Computed values

[DFT-HSE06] Pd2 Y3 [P4/mbm], neutral Pd-on-Y antisite (4-fold site), calculated in a cell of 30 atoms: near-Fermi-level density of states (DOS, window half-width ≈ 0.4 eV) = 0.734 states/eV per atom
[DFT-r2SCAN] Ca6Mg2O [Fm-3m], (111) surface, 5.8 Å film: mean nearest-neighbor separation = 2.686 Å, film thickness measured between the outermost atomic centers = 2.805 Å, shortest interatomic distance = 2.454 Å